formula; symmetry; method; remark; result
InPaB2O6; C2/c, no. 15; hybrid DFT (HSE06); -; calculated Eg 3.03 eV
SnPtSr; P-62m, no. 189; DFT (r2SCAN); -; "interband imaginary permittivity ε″ at 0.5 eV 47; interband imaginary permittivity ε″ at 0.75 eV 22; interband imaginary permittivity ε″ at 1 eV 26; interband imaginary permittivity ε″ at 1.25 eV 22; interband imaginary permittivity ε″ at 1.5 eV 17; interband imaginary permittivity ε″ at 2 eV 18"
Sc5ZrRh6; Cmmm; DFT (r2SCAN); -; "λ_dip (reflectance) 420 nm; reflectance at the dip 30 %"
IrPtZnAl; P4mm; DFT (r2SCAN); -; worst-axis ρ0λ 26.9 ×10⁻¹⁶ Ω m²
Ga4InSr5; P4/mmm, no. 123; DFT (r2SCAN); metallic, and in good metals electrons carry most of the heat; "K/μ 1.13; longitudinal wave velocity 3.70 km/s; transverse wave speed cT 2.35 km/s; mean acoustic wave velocity 2.59 km/s; θD 247 K; amorphous limit of the lattice thermal conductivity 0.48 W m⁻¹ K⁻¹"
Mo2NbGe6; C222, no. 21; DFT (r2SCAN); -; "bare plasma frequency ωpl 2.52 eV; rms band velocity at the Fermi level 3.06 ×10⁵ m/s; resistivity–mean free path product (ρλ) 26.2 ×10⁻¹⁶ Ω m²; minimum plasma frequency 2.40 eV; highest plasma frequency ωp in any direction 2.62 eV; ρ × λ (best axis) 25.6 ×10⁻¹⁶ Ω m²"
Au4SrBa4; C2/m, no. 12; DFT (r2SCAN); -; "elastic constant C11 32.0 GPa; elastic constant C12 18.1 GPa; elastic constant C13 17.5 GPa; elastic constant C22 37.3 GPa; elastic constant C23 14.6 GPa; elastic constant C33 40.2 GPa"
Ni4NbB2; Cmmm, no. 65; DFT (r2SCAN); -; "mean Bader charge on niobium atoms 1.59 e; mean Bader charge on nickel atoms -0.11 e; mean Bader charge on boron atoms -0.57 e"
MnGeBr4; C2/m, no. 12; r²SCAN+U+rVV10; -; "in-plane electron effective mass 0.38 mₑ; m*_DOS (electrons) 1.2 mₑ; 300 K effective density of conduction-band states NC 3.2e+19 cm^-3; energy difference from the first conduction band to the next with the same spin 0.21 eV; hole eff. mass 1.3 mₑ; in-plane effective mass of holes 1.1 mₑ"
V2MnIr2CuGa2; P-4m2; DFT (r2SCAN); -; "log-log slope of magnetic moment versus volume 1.13; bulk modulus under hydrostatic loading 201 GPa"
MnSrBaTe3; Cmcm, no. 63; r²SCAN+rVV10; -; "m*_DOS (electrons) 0.54 mₑ; 300 K effective density of conduction-band states NC 9.9e+18 cm^-3; energy difference from the first conduction band to the next with the same spin 0.30 eV; hole eff. mass 2.7 mₑ; density of states effective mass of holes 3.4 mₑ; effective density of states at the valence band edge at 300 K 1.6e+20 cm^-3"
LuSb2O4I; P4/mmm, no. 123; DFT (r2SCAN); -; "Lu 5d PDOS per atom integrated over occupied states 1.1; VBM-referenced center of mass of the occupied Lu 5d partial DOS -4.75 eV; Lu 4f PDOS per atom integrated over occupied states 14; VBM-referenced center of mass of the occupied Lu 4f partial DOS -3.62 eV; Sb 5s PDOS per atom integrated over occupied states 1.7; VBM-referenced center of mass of the occupied Sb 5s partial DOS -7.22 eV"